First-principles data

At the r2SCAN+rVV10 level, 2H-tungsten diselenide (P6_3/mmc) (biaxial ε_∥ = -4.5%, (0001) plane) shows an E_strained − E_unstrained of 69.67 meV atom⁻¹ and an average in-plane stress (σ_xx + σ_yy)/2 (tensile > 0) of -12.87 GPa. At the GFN1-xTB (tight binding) level, Sn2Si3Ge5 (I-4m2) (-2.4% strain along [110], no Poisson relaxation) shows an E_strained − E_unstrained of 4.868 meV atom⁻¹ and a uniaxial normal stress (compression negative) of -2.649 GPa. At the GFN1-xTB (tight binding) level, GeSn7 (P-43m) (+1.6% strain along [110], no Poisson relaxation) shows an E_strained − E_unstrained of 2.466 meV atom⁻¹ and a uniaxial normal stress (compression negative) of 1.416 GPa. At the MACE-MPA-0 (machine-learned potential) level, wurtzite AlN (P63mc) (+3.6% shear strain between [0001] and [11-20]) shows an E_strained − E_unstrained of 4.393 meV atom⁻¹ and a τ of 3.670 GPa. At the PBE+D3(BJ) level, AlGa3B4N4P4 (P-6m2) (biaxial ε_∥ = +1%, (0001) plane) shows an E_strained − E_unstrained of 5.050 meV atom⁻¹ and an average in-plane stress (σ_xx + σ_yy)/2 (tensile > 0) of 5.503 GPa. At the PET-OMat-S (machine-learned potential) level, SiSn (R3m) (+1.8% [1-100]/[11-20] shear strain) shows an E_strained − E_unstrained of 0.844 meV atom⁻¹ and a τ of 0.566 GPa. According to LDA, CuZn2GaS4 (I-42m) (+0.75% uniaxial deformation along [001]) has an E_strained − E_unstrained of 0.219 meV atom⁻¹ and a uniaxial normal stress (compression negative) of 0.514 GPa. At the RPBE level, anatase titanium dioxide (biaxial ε_∥ = +0.5%, (110) plane) shows an E_strained − E_unstrained of 0.391 meV atom⁻¹ and an average in-plane stress (σ_xx + σ_yy)/2 (tensile > 0) of 1.006 GPa. According to PET-OMAD-S+D3(BJ) (machine-learned potential), WMoS4 (P-6m2) (biaxial ε_∥ = +2%, (0001) plane) has an E_strained − E_unstrained of 12.39 meV atom⁻¹ and an average in-plane stress (σ_xx + σ_yy)/2 (tensile > 0) of 5.822 GPa. At the EAM (force field) level, WMo2 (Fmmm) (+1.2% [100]/[001] shear strain) shows an E_strained − E_unstrained of 0.892 meV atom⁻¹ and a τ of 1.514 GPa. At the r²SCAN level, CuPt-type Ga2AsSb (+3% uniaxial deformation along [0001]) shows an E_strained − E_unstrained of 8.105 meV atom⁻¹ and a uniaxial normal stress (compression negative) of 3.415 GPa. At the CHGNet 0.3.0 (machine-learned potential) level, InGaPSb (Pmm2) (biaxial ε_∥ = -2.4%, (001) plane) (remark: doubtful: it relaxed to a cell whose proportions differ from the given one's by over 8%) shows an E_strained − E_unstrained of 2.991 meV atom⁻¹ and an average in-plane stress (σ_xx + σ_yy)/2 (tensile > 0) of -0.691 GPa. At the LDA level, In4Al2N4AsP (Cm) (+2% uniaxial strain along [010]) shows an E_strained − E_unstrained of 2.615 meV atom⁻¹ and a uniaxial normal stress (compression negative) of 2.512 GPa. At the PBEsol level, SnGe2Si3N8 (Pm) (-2% uniaxial deformation along [100]) shows an E_strained − E_unstrained of 2.827 meV atom⁻¹ and a uniaxial normal stress (compression negative) of -3.593 GPa. According to Stillinger-Weber (force field), a freestanding sheet of WMoSeS2Te (uniaxial ε = +1.6% along the shortest lattice translation) has an E_strained − E_unstrained of 2.283 meV atom⁻¹ and a 2D uniaxial stress σ (positive in tension) of 1.452 N/m. According to rev-vdW-DF2, Ge2SbGaTe5 (P3m1) (biaxially strained by +3% in the (0001) plane, cell otherwise fixed) has an E_strained − E_unstrained of 14.18 meV atom⁻¹ and an average in-plane stress (σ_xx + σ_yy)/2 (tensile > 0) of 2.538 GPa.